Relaxed structures from a DFT study of acetic acid adsorbed on fluorinated bixbyite Y2O3(111), with 9.3 F per nm²

They can include metastable forms and reference structures, such as a clean host or a free molecule. Learned potentials proposed many of the starting structures, and made any amorphous part.

A slab (C2F18H4O65Y48), relaxed in r2SCAN+rVV10 with the first 40 atoms held:
137
Lattice="14.9658 0 0 -7.4829 12.9608 0 0 0 29" pbc="T T F"
O -0.028 6.558 5
O -1.793 9.699 5
O 1.81 9.658 5.001
O 3.585 6.307 5.317
O -3.818 6.697 5.316
O 0.222 12.912 5.317
O 9.199 3.11 5.449
O 7.665 6.412 5.45
O 10.955 0.029 5.457
O 5.573 3.434 5.451
O 2.027 3.454 5.459
O 9.457 9.473 5.458
Y 7.277 2.026 5.811
Y 9.565 5.29 5.811
Y 5.596 5.64 5.811
Y -0.003 8.639 5.75
Y -1.866 5.791 5.893
Y 3.393 8.45 5.894
Y -1.538 11.675 5.894
Y 11.103 2.109 6.04
Y 3.754 2.286 6.041
Y 1.62 5.535 6.039
Y 7.582 8.562 6.041
Y -3.504 8.785 6.039
Y 1.873 11.597 6.039
Y 0.318 2.337 6.259
Y -5.621 11.512 6.259
Y 5.294 12.068 6.259
O 1.976 0.774 6.368
O 13.301 1.325 6.368
O 7.161 10.857 6.368
O 5.379 0.816 6.641
O 11.563 4.25 6.64
O 5.496 7.889 6.642
O -0.355 4.382 6.806
O 3.86 10.463 6.805
O -3.515 11.072 6.805
O -1.696 7.598 7.076
O 1.743 7.694 7.076
O -0.058 10.624 7.076
O 7.555 2.277 7.986
O 5.683 5.309 7.971
O 9.226 5.391 7.983
O 11.058 1.888 8.208
O 3.578 2.444 8.212
O 7.791 8.618 8.212
O 1.984 5.154 8.345
O -4.043 8.648 8.345
O 2.047 12.113 8.342
O 0.322 2.215 8.428
O -5.744 11.557 8.418
O 5.406 12.133 8.426
Y 2.066 0.861 8.845
Y 11.041 4.176 8.837
Y 5.819 7.451 8.82
Y 5.59 1.319 8.9
Y 13.179 1.353 8.867
Y 7.202 10.739 8.859
Y 0.006 4.376 9.002
Y -3.713 10.756 8.994
Y 3.692 10.8 9.008
Y 9.133 1.18 9.132
Y 3.943 4.465 9.122
Y 9.36 7.296 9.128
Y 7.487 4.309 9.154
Y 1.858 7.296 9.191
Y -2.105 7.702 9.19
Y 0.237 10.918 9.187
O -3.502 12.891 9.609
F -0.002 0.006 9.711
O -1.965 3.465 9.685
O -0.196 6.565 9.68
O 1.925 9.532 9.7
O 5.44 9.511 9.674
O -1.732 9.845 9.685
O 7.258 0.039 9.751
O 11.289 6.231 9.825
O 3.919 6.672 9.827
O 5.684 3.285 9.9
O 9.341 3.299 9.958
O 7.419 6.41 9.964
O 1.943 1.199 11.137
O 7.606 10.653 11.139
O 12.922 0.995 11.165
O 0.194 4.291 11.283
O -3.923 10.685 11.312
O 9.457 0.922 11.408
O 3.564 4.272 11.36
O 9.384 7.708 11.376
O 3.743 11.027 11.354
O 1.819 7.45 11.504
O -1.955 7.655 11.507
O 0.096 10.831 11.488
O 5.565 1.14 11.576
F 11.191 4.3 11.631
F 5.664 7.565 11.64
O 7.478 4.277 11.702
Y 3.736 0.01 11.809
Y 5.625 9.823 11.827
Y 0.021 0.131 11.925
Y -1.721 3.152 11.904
Y -0.077 6.465 11.927
Y 1.901 9.668 11.932
Y -1.848 9.793 11.931
Y 7.405 0.016 11.969
Y 5.518 3.246 12.046
Y 3.648 6.402 12.016
Y -3.742 6.56 12.018
Y 9.302 3.129 12.094
Y 7.559 6.422 12.093
Y 9.31 9.753 12.242
Y 11.28 0.034 12.346
Y 1.764 3.146 12.313
O -0.072 2.056 12.899
F -1.844 5.315 12.934
F 3.804 8.716 12.917
F -0.003 8.655 13.031
F -1.986 11.827 12.989
F 5.858 11.816 12.962
F -5.7 11.992 13.016
F 11.286 2.256 13.069
F 5.483 5.456 13.086
F 9.436 5.514 13.11
F 7.434 8.69 13.133
F 7.65 1.987 13.195
F 3.627 2.13 13.191
F 1.862 5.339 13.224
F -3.83 8.656 13.224
F 1.854 11.756 13.3
O 11.514 0.011 14.699
H 2.049 11.837 14.792
C 3.471 12.624 15.737
O 2.335 11.97 15.751
H 12.56 0.23 17.006
C 4.024 12.938 17.086
H 10.966 0.838 17.484
H 3.865 12.107 17.769

A slab (C2F18H4O65Y48), relaxed in r2SCAN+rVV10 with the first 40 atoms held:
137
Lattice="14.9658 0 0 -7.4829 12.9608 0 0 0 29" pbc="T T F"
O -0.028 6.558 5
O -1.793 9.699 5
O 1.81 9.658 5.001
O 3.585 6.307 5.317
O -3.818 6.697 5.316
O 0.222 12.912 5.317
O 9.199 3.11 5.449
O 7.665 6.412 5.45
O 10.955 0.029 5.457
O 5.573 3.434 5.451
O 2.027 3.454 5.459
O 9.457 9.473 5.458
Y 7.277 2.026 5.811
Y 9.565 5.29 5.811
Y 5.596 5.64 5.811
Y -0.003 8.639 5.75
Y -1.866 5.791 5.893
Y 3.393 8.45 5.894
Y -1.538 11.675 5.894
Y 11.103 2.109 6.04
Y 3.754 2.286 6.041
Y 1.62 5.535 6.039
Y 7.582 8.562 6.041
Y -3.504 8.785 6.039
Y 1.873 11.597 6.039
Y 0.318 2.337 6.259
Y -5.621 11.512 6.259
Y 5.294 12.068 6.259
O 1.976 0.774 6.368
O 13.301 1.325 6.368
O 7.161 10.857 6.368
O 5.379 0.816 6.641
O 11.563 4.25 6.64
O 5.496 7.889 6.642
O -0.355 4.382 6.806
O 3.86 10.463 6.805
O -3.515 11.072 6.805
O -1.696 7.598 7.076
O 1.743 7.694 7.076
O -0.058 10.624 7.076
O 7.546 2.292 7.983
O 5.675 5.309 7.971
O 9.229 5.398 7.979
O 11.058 1.893 8.204
O 3.571 2.449 8.217
O 7.797 8.618 8.207
O 2.053 12.118 8.331
O 0.314 2.216 8.43
O 1.972 5.15 8.363
O -4.035 8.645 8.352
O -5.744 11.548 8.418
O 5.398 12.137 8.421
Y 11.043 4.181 8.828
Y 5.819 7.445 8.819
Y 7.194 10.733 8.827
Y 2.062 0.868 8.852
Y 5.585 1.324 8.914
Y 13.173 1.366 8.867
Y 0.002 4.357 9.036
Y -3.711 10.759 8.995
Y 3.688 10.784 8.987
Y 9.123 1.188 9.102
Y 3.937 4.469 9.136
Y 9.365 7.298 9.129
Y 7.488 4.315 9.152
Y 1.849 7.301 9.195
Y -2.102 7.7 9.198
Y 0.239 10.92 9.181
O -3.522 12.899 9.611
O 7.259 0.035 9.727
O -1.984 3.476 9.706
O -0.196 6.534 9.71
O 1.919 9.544 9.69
O 5.46 9.509 9.661
O -1.727 9.852 9.682
F 7.474 12.952 9.652
O 11.288 6.22 9.845
O 3.913 6.677 9.817
O 5.681 3.301 9.9
O 9.351 3.311 9.956
O 7.424 6.413 9.959
O 12.955 1.005 11.163
O 1.883 1.174 11.175
O 7.584 10.711 11.162
O 9.441 0.931 11.349
O -3.928 10.69 11.315
O 3.771 11.015 11.283
O 0.151 4.209 11.38
O 3.575 4.283 11.398
O 9.38 7.73 11.368
O 5.579 1.14 11.51
O 1.821 7.502 11.479
O -1.957 7.686 11.496
O 0.103 10.847 11.497
F 5.671 7.58 11.607
O 7.487 4.282 11.689
F 11.201 4.265 11.726
Y 3.737 0.03 11.813
Y 5.613 9.819 11.818
Y -7.455 12.946 11.84
Y -0.058 6.481 11.949
Y 1.91 9.704 11.942
Y -1.839 9.808 11.929
Y 7.406 0.024 11.952
Y -1.771 3.16 11.964
Y 5.536 3.241 12.044
Y 3.651 6.44 12.014
Y -3.735 6.578 12.028
Y 9.288 3.122 12.09
Y 7.557 6.426 12.09
Y 11.23 0.003 12.249
Y 9.326 9.747 12.257
Y 1.834 3.199 12.44
F -1.879 5.437 12.921
F 3.822 8.735 12.903
F -0.005 8.661 13.027
F 5.753 11.842 13.003
F -1.99 11.854 12.973
F -5.714 11.963 13.035
O -0.14 1.823 13.059
F 3.714 2.076 13.136
F 11.206 2.106 13.114
F 1.883 5.495 13.143
F 5.511 5.489 13.062
F 9.427 5.539 13.099
F 7.423 8.708 13.111
F 7.618 1.997 13.161
F -3.844 8.661 13.235
F 2.046 11.801 13.23
C -0.061 2.382 14.374
O -1.304 3.216 14.389
O 1.006 3.149 14.49
H -1.037 4.06 14.768
H 0.636 0.613 15.343
H 13.824 0.747 15.283
C -0.211 1.298 15.421
H -0.204 1.749 16.412

A slab (C2F18H4O65Y48), relaxed in r2SCAN+rVV10 with the first 40 atoms held:
137
Lattice="14.9658 0 0 -7.4829 12.9608 0 0 0 29" pbc="T T F"
O -0.028 6.558 5
O -1.793 9.699 5
O 1.81 9.658 5.001
O 3.585 6.307 5.317
O -3.818 6.697 5.316
O 0.222 12.912 5.317
O 9.199 3.11 5.449
O 7.665 6.412 5.45
O 10.955 0.029 5.457
O 5.573 3.434 5.451
O 2.027 3.454 5.459
O 9.457 9.473 5.458
Y 7.277 2.026 5.811
Y 9.565 5.29 5.811
Y 5.596 5.64 5.811
Y -0.003 8.639 5.75
Y -1.866 5.791 5.893
Y 3.393 8.45 5.894
Y -1.538 11.675 5.894
Y 11.103 2.109 6.04
Y 3.754 2.286 6.041
Y 1.62 5.535 6.039
Y 7.582 8.562 6.041
Y -3.504 8.785 6.039
Y 1.873 11.597 6.039
Y 0.318 2.337 6.259
Y -5.621 11.512 6.259
Y 5.294 12.068 6.259
O 1.976 0.774 6.368
O 13.301 1.325 6.368
O 7.161 10.857 6.368
O 5.379 0.816 6.641
O 11.563 4.25 6.64
O 5.496 7.889 6.642
O -0.355 4.382 6.806
O 3.86 10.463 6.805
O -3.515 11.072 6.805
O -1.696 7.598 7.076
O 1.743 7.694 7.076
O -0.058 10.624 7.076
O 7.55 2.286 7.983
O 5.686 5.31 7.971
O 9.231 5.408 7.985
O 11.056 1.893 8.205
O 3.578 2.446 8.211
O 7.795 8.62 8.218
O 1.985 5.155 8.343
O 2.046 12.115 8.338
O 0.317 2.212 8.426
O -4.042 8.642 8.356
O -5.745 11.553 8.422
O 5.409 12.133 8.425
Y 2.066 0.864 8.843
Y 11.039 4.181 8.832
Y 5.823 7.45 8.821
Y 5.586 1.319 8.902
Y 13.177 1.357 8.86
Y 7.206 10.74 8.873
Y 0.009 4.377 9.001
Y -3.718 10.752 9.005
Y 3.688 10.788 8.989
Y 9.124 1.186 9.114
Y 7.489 4.31 9.147
Y 3.942 4.467 9.119
Y 1.857 7.304 9.193
Y 9.359 7.306 9.16
Y -2.105 7.696 9.195
Y 0.232 10.917 9.191
O -3.506 12.889 9.608
O 7.253 0.038 9.748
O -1.969 3.475 9.684
O -0.188 6.561 9.673
O 1.919 9.538 9.705
O 5.452 9.512 9.663
O -1.734 9.842 9.694
F 7.481 12.957 9.714
O 3.917 6.675 9.819
O 5.683 3.289 9.897
O 11.275 6.224 9.856
O 9.347 3.313 9.959
O 7.424 6.404 9.967
O 12.91 1.006 11.144
O 1.936 1.232 11.114
O 7.584 10.664 11.221
O 0.189 4.286 11.282
O -3.929 10.688 11.335
O 3.763 11.022 11.291
O 9.446 0.939 11.364
O 3.564 4.28 11.359
O 9.363 7.725 11.44
O 1.825 7.466 11.509
O -1.933 7.637 11.488
O 0.102 10.839 11.504
O 5.569 1.147 11.572
F 5.665 7.571 11.604
O 7.475 4.263 11.706
F 11.205 4.258 11.71
Y 3.73 0.019 11.808
Y 5.601 9.833 11.813
Y 0.011 0.136 11.921
Y -1.712 3.154 11.9
Y -0.067 6.469 11.927
Y -1.85 9.779 11.945
Y 7.406 0.018 11.973
Y 5.509 3.246 12.041
Y 3.648 6.412 12.009
Y -3.731 6.561 12.037
Y 1.906 9.698 11.952
Y 9.296 3.123 12.099
Y 7.551 6.402 12.091
Y 11.23 0.014 12.259
Y 1.763 3.147 12.309
Y -5.62 9.783 12.354
O -0.079 2.056 12.905
F -1.829 5.319 12.943
F 3.819 8.729 12.916
F -0.004 8.655 13.034
F -1.984 11.834 12.979
F 5.748 11.875 13.024
F -5.681 12.113 12.961
F 5.49 5.475 13.082
F 9.428 5.5 13.115
F 7.664 1.975 13.199
F 3.627 2.135 13.186
F 11.262 2.13 13.153
F 1.86 5.346 13.217
F -3.704 8.623 13.177
F 7.304 8.625 13.218
F 2.035 11.8 13.239
O -5.628 9.982 14.714
H 7.354 8.858 14.761
O 7.549 9.092 15.713
C 8.688 9.749 15.729
C -5.847 10.219 17.076
H -4.762 10.22 17.132
H -6.189 11.25 17.196
H 8.677 9.616 17.865

A slab (C2F18H4O65Y48), relaxed in r2SCAN+rVV10 with the first 40 atoms held:
137
Lattice="14.9658 0 0 -7.4829 12.9608 0 0 0 29" pbc="T T F"
O -0.028 6.558 5
O -1.793 9.699 5
O 1.81 9.658 5.001
O 3.585 6.307 5.317
O -3.818 6.697 5.316
O 0.222 12.912 5.317
O 9.199 3.11 5.449
O 7.665 6.412 5.45
O 10.955 0.029 5.457
O 5.573 3.434 5.451
O 2.027 3.454 5.459
O 9.457 9.473 5.458
Y 7.277 2.026 5.811
Y 9.565 5.29 5.811
Y 5.596 5.64 5.811
Y -0.003 8.639 5.75
Y -1.866 5.791 5.893
Y 3.393 8.45 5.894
Y -1.538 11.675 5.894
Y 11.103 2.109 6.04
Y 3.754 2.286 6.041
Y 1.62 5.535 6.039
Y 7.582 8.562 6.041
Y -3.504 8.785 6.039
Y 1.873 11.597 6.039
Y 0.318 2.337 6.259
Y -5.621 11.512 6.259
Y 5.294 12.068 6.259
O 1.976 0.774 6.368
O 13.301 1.325 6.368
O 7.161 10.857 6.368
O 5.379 0.816 6.641
O 11.563 4.25 6.64
O 5.496 7.889 6.642
O -0.355 4.382 6.806
O 3.86 10.463 6.805
O -3.515 11.072 6.805
O -1.696 7.598 7.076
O 1.743 7.694 7.076
O -0.058 10.624 7.076
O 7.541 2.29 7.982
O 5.673 5.313 7.971
O 9.223 5.4 7.975
O 11.059 1.889 8.203
O 3.56 2.443 8.225
O 7.796 8.631 8.214
O 1.982 5.156 8.35
O -4.036 8.648 8.349
O 2.059 12.112 8.332
O 0.312 2.209 8.432
O -5.745 11.558 8.425
O 5.412 12.133 8.423
Y 11.025 4.183 8.812
Y 5.819 7.455 8.821
Y 2.042 0.861 8.881
Y 5.581 1.317 8.92
Y 13.184 1.347 8.866
Y 7.201 10.753 8.865
Y 0.021 4.368 9.017
Y -3.704 10.758 8.995
Y 3.693 10.782 8.991
Y 9.12 1.185 9.097
Y 7.479 4.317 9.15
Y 3.938 4.467 9.133
Y 9.362 7.301 9.123
Y 1.855 7.303 9.197
Y -2.101 7.694 9.194
Y 0.245 10.91 9.18
O -3.539 12.902 9.626
O 7.264 0.023 9.718
O -1.983 3.486 9.655
O -0.193 6.546 9.697
O 1.928 9.534 9.695
O 5.468 9.517 9.679
O -1.718 9.838 9.678
F 7.478 12.958 9.742
O 11.287 6.221 9.834
O 3.917 6.678 9.825
O 5.677 3.297 9.893
O 9.339 3.308 9.943
O 7.418 6.42 9.957
O 12.935 1.019 11.159
O 7.575 10.736 11.222
O 1.862 1.179 11.256
O 0.166 4.238 11.324
O -3.903 10.655 11.292
O 3.754 11.022 11.283
O 9.438 0.947 11.351
O 3.569 4.286 11.393
O 9.384 7.715 11.361
O 5.599 1.127 11.488
O 1.821 7.478 11.494
O -1.955 7.656 11.511
O 0.104 10.838 11.492
F 5.662 7.582 11.625
O 7.486 4.288 11.676
F 11.164 4.284 11.664
Y 3.75 0.022 11.825
Y -1.815 3.215 11.83
Y 5.606 9.829 11.836
Y 7.416 0.016 11.949
Y -0.059 6.463 11.943
Y 1.909 9.698 11.946
Y -1.834 9.794 11.925
Y 0.014 0.032 12.002
Y 5.539 3.232 12.039
Y 3.651 6.426 12.019
Y -3.749 6.577 12.024
Y 9.272 3.129 12.081
Y 7.553 6.43 12.089
Y 11.226 0.015 12.247
Y 9.337 9.742 12.249
Y 1.833 3.19 12.44
F -1.873 5.325 12.922
F 3.811 8.737 12.912
O -0.316 2.105 13.033
F -0.003 8.658 13.024
F -1.986 11.842 12.969
F 5.68 11.842 13.009
F -5.566 11.903 13.023
F 3.783 2.101 13.093
F 11.241 2.162 13.113
F 5.51 5.477 13.063
F 9.426 5.527 13.102
F 7.441 8.682 13.112
F 7.609 2.003 13.156
F 1.845 5.436 13.186
F -3.845 8.641 13.236
F 2.019 11.824 13.22
O 0.254 0.448 14.434
C 0.167 1.941 14.367
O 1.363 2.482 14.493
H 1.136 0.264 14.779
H 13.146 1.875 15.219
H -1.024 3.47 15.263
C -0.872 2.394 15.372
H -0.51 2.196 16.38

A slab (C2F18H4O65Y48), relaxed in r2SCAN+rVV10 with the first 40 atoms held:
137
Lattice="14.9658 0 0 -7.4829 12.9608 0 0 0 29" pbc="T T F"
O -0.028 6.558 5
O -1.793 9.699 5
O 1.81 9.658 5.001
O 3.585 6.307 5.317
O -3.818 6.697 5.316
O 0.222 12.912 5.317
O 9.199 3.11 5.449
O 7.665 6.412 5.45
O 10.955 0.029 5.457
O 5.573 3.434 5.451
O 2.027 3.454 5.459
O 9.457 9.473 5.458
Y 7.277 2.026 5.811
Y 9.565 5.29 5.811
Y 5.596 5.64 5.811
Y -0.003 8.639 5.75
Y -1.866 5.791 5.893
Y 3.393 8.45 5.894
Y -1.538 11.675 5.894
Y 11.103 2.109 6.04
Y 3.754 2.286 6.041
Y 1.62 5.535 6.039
Y 7.582 8.562 6.041
Y -3.504 8.785 6.039
Y 1.873 11.597 6.039
Y 0.318 2.337 6.259
Y -5.621 11.512 6.259
Y 5.294 12.068 6.259
O 1.976 0.774 6.368
O 13.301 1.325 6.368
O 7.161 10.857 6.368
O 5.379 0.816 6.641
O 11.563 4.25 6.64
O 5.496 7.889 6.642
O -0.355 4.382 6.806
O 3.86 10.463 6.805
O -3.515 11.072 6.805
O -1.696 7.598 7.076
O 1.743 7.694 7.076
O -0.058 10.624 7.076
O 7.554 2.273 7.987
O 5.681 5.309 7.968
O 9.227 5.395 7.976
O 11.067 1.889 8.211
O 3.572 2.445 8.214
O 7.793 8.624 8.206
O -4.043 8.651 8.339
O 2.048 12.113 8.338
O 0.314 2.214 8.429
O 1.98 5.151 8.355
O -5.745 11.558 8.414
O 5.408 12.14 8.427
Y 2.063 0.862 8.842
Y 11.033 4.183 8.829
Y 5.819 7.454 8.816
Y 7.199 10.736 8.842
Y 5.598 1.311 8.913
Y 13.179 1.35 8.875
Y 0.007 4.372 9.004
Y -3.716 10.756 8.993
Y 3.689 10.809 9.021
Y 9.137 1.178 9.142
Y 7.488 4.311 9.149
Y 3.951 4.467 9.111
Y 9.361 7.301 9.118
Y 1.855 7.306 9.2
Y -2.106 7.702 9.187
Y 0.234 10.914 9.186
O -3.522 12.898 9.616
O -1.976 3.468 9.697
O -0.196 6.546 9.695
O 1.928 9.539 9.711
O 5.45 9.513 9.66
O -1.745 9.841 9.674
F -7.481 12.957 9.695
O 7.268 0.032 9.755
O 11.286 6.239 9.815
O 3.915 6.674 9.82
O 5.684 3.281 9.896
O 9.342 3.309 9.94
O 7.424 6.421 9.947
O 7.612 10.702 11.14
O 13.013 1.023 11.219
O 1.89 1.206 11.165
O 0.18 4.223 11.306
O -3.932 10.688 11.31
O 3.77 11.033 11.35
O 9.455 0.955 11.407
O 3.578 4.272 11.354
O 9.385 7.721 11.363
O 1.815 7.449 11.509
O -1.956 7.649 11.505
O 0.06 10.807 11.467
O 5.57 1.123 11.558
F 11.194 4.318 11.596
F 5.667 7.556 11.61
O 7.48 4.299 11.661
Y 3.743 0.009 11.815
Y 5.608 9.81 11.819
Y 0.004 0.028 11.892
Y -1.783 3.168 11.877
Y -0.078 6.471 11.935
Y -1.854 9.791 11.931
Y 5.566 3.225 12.045
Y 3.658 6.427 12.01
Y -3.749 6.57 12.011
Y 1.899 9.717 11.957
Y -0.037 12.953 11.985
Y 9.292 3.13 12.077
Y 7.561 6.428 12.079
Y 9.313 9.753 12.247
Y 1.861 3.193 12.273
Y 11.259 0.015 12.484
F -1.85 5.308 12.929
F 3.812 8.695 12.891
F 5.875 11.728 12.949
F 11.23 2.309 13.02
F -0.015 8.639 13.027
F -2.006 11.821 12.987
F -5.705 11.986 13.031
F 7.578 2.045 13.145
O 0.025 2.089 13.1
F 5.491 5.456 13.071
F 9.436 5.519 13.09
F 7.431 8.687 13.104
F 1.833 11.788 13.119
F 3.651 2.13 13.182
F 1.879 5.332 13.213
F -3.838 8.655 13.22
H -0.44 1.822 13.919
O 13.133 0.988 14.434
O 3.782 12.822 14.765
C 12.298 0.45 15.205
C 12.501 0.486 16.696
H 13.402 1.033 16.962
H 5.078 12.425 17.073
H 11.631 0.946 17.166

A slab (C2F18H4O65Y48), relaxed in r2SCAN+rVV10 with the first 40 atoms held:
137
Lattice="14.9658 0 0 -7.4829 12.9608 0 0 0 29" pbc="T T F"
O -0.028 6.558 5
O -1.793 9.699 5
O 1.81 9.658 5.001
O 3.585 6.307 5.317
O -3.818 6.697 5.316
O 0.222 12.912 5.317
O 9.199 3.11 5.449
O 7.665 6.412 5.45
O 10.955 0.029 5.457
O 5.573 3.434 5.451
O 2.027 3.454 5.459
O 9.457 9.473 5.458
Y 7.277 2.026 5.811
Y 9.565 5.29 5.811
Y 5.596 5.64 5.811
Y -0.003 8.639 5.75
Y -1.866 5.791 5.893
Y 3.393 8.45 5.894
Y -1.538 11.675 5.894
Y 11.103 2.109 6.04
Y 3.754 2.286 6.041
Y 1.62 5.535 6.039
Y 7.582 8.562 6.041
Y -3.504 8.785 6.039
Y 1.873 11.597 6.039
Y 0.318 2.337 6.259
Y -5.621 11.512 6.259
Y 5.294 12.068 6.259
O 1.976 0.774 6.368
O 13.301 1.325 6.368
O 7.161 10.857 6.368
O 5.379 0.816 6.641
O 11.563 4.25 6.64
O 5.496 7.889 6.642
O -0.355 4.382 6.806
O 3.86 10.463 6.805
O -3.515 11.072 6.805
O -1.696 7.598 7.076
O 1.743 7.694 7.076
O -0.058 10.624 7.076
O 7.554 2.273 7.987
O 5.688 5.303 7.965
O 9.23 5.392 7.976
O 11.072 1.885 8.216
O 3.564 2.44 8.22
O 7.799 8.624 8.207
O 1.981 5.149 8.348
O -4.039 8.659 8.344
O 2.043 12.117 8.335
O 0.307 2.207 8.435
O -5.748 11.573 8.419
O 5.412 12.139 8.433
Y 11.036 4.182 8.825
Y 5.828 7.444 8.808
Y 2.042 0.859 8.876
Y 5.588 1.312 8.91
Y 13.191 1.341 8.897
Y 7.206 10.748 8.861
Y 0.007 4.378 8.998
Y -3.716 10.763 8.998
Y 3.68 10.8 9.005
Y 9.136 1.181 9.138
Y 3.952 4.466 9.104
Y 9.367 7.3 9.117
Y 7.492 4.306 9.151
Y 1.857 7.305 9.193
Y -2.102 7.712 9.187
Y 0.233 10.923 9.188
O 5.446 9.502 9.629
O -3.531 12.905 9.634
O -1.974 3.47 9.687
O -0.196 6.556 9.686
O 1.91 9.534 9.695
O -1.736 9.856 9.682
O 7.261 0.042 9.762
O 11.297 6.24 9.812
O 3.916 6.674 9.808
F 7.475 12.954 9.781
O 5.685 3.279 9.898
O 9.348 3.306 9.945
O 7.435 6.411 9.947
O 1.88 1.206 11.223
O 7.621 10.661 11.15
O 13.011 1.038 11.271
O 0.192 4.255 11.284
O 3.581 4.28 11.343
O -3.921 10.679 11.312
O 3.728 11.007 11.305
O 9.457 0.951 11.407
O 9.393 7.712 11.362
O 1.822 7.457 11.503
O -1.951 7.662 11.499
O 0.087 10.832 11.492
O 5.566 1.127 11.582
F 11.19 4.326 11.599
F 5.67 7.517 11.584
O 7.487 4.286 11.671
Y 3.735 0.004 11.832
Y 5.604 9.756 11.769
Y -1.788 3.211 11.867
Y -0.073 6.484 11.926
Y 1.91 9.712 11.946
Y -1.845 9.799 11.934
Y -0.016 0.038 12.045
Y 7.436 0.012 11.988
Y 5.56 3.233 12.049
Y 3.659 6.422 12.003
Y -3.743 6.58 12.011
Y 9.303 3.127 12.084
Y 7.574 6.418 12.08
Y 9.315 9.745 12.249
Y 1.862 3.218 12.269
Y 3.784 12.955 12.427
F 5.773 11.654 12.797
F -1.85 5.33 12.924
F 3.825 8.684 12.885
F 11.267 2.302 13.034
F -0.01 8.643 13.026
F -2 11.823 12.997
F -5.66 11.963 13.033
O -0.045 2.274 13.116
F 5.489 5.45 13.074
F 9.445 5.516 13.095
F 7.426 8.648 13.097
F 7.604 2.035 13.165
F 3.655 2.173 13.198
F 1.891 5.351 13.211
F -3.828 8.646 13.224
F 1.937 11.799 13.211
H -0.254 1.812 13.947
O 14.341 0.204 14.488
O 12.1 0.167 14.557
C 13.237 0.064 15.095
C 5.806 12.686 16.563
H 5.904 11.601 16.652
H 14.161 0.174 17.032
H 12.373 0.025 17.065
